Simulation summary

r2SCAN with HSE06 band edges gives interstitial Na (Na(i)) in wurtzite ZnO a (1+/0) thermodynamic transition level below the conduction band edge of 0.03 eV. hybrid DFT (HSE06) predicts that C on O's site in Ba3W2O9 (R-3c) (site 36f at -0.0 0.16 0.09) (remark: further charges may be stable) has a (1+/2-) thermodynamic transition level below the conduction band edge of 1.84 eV.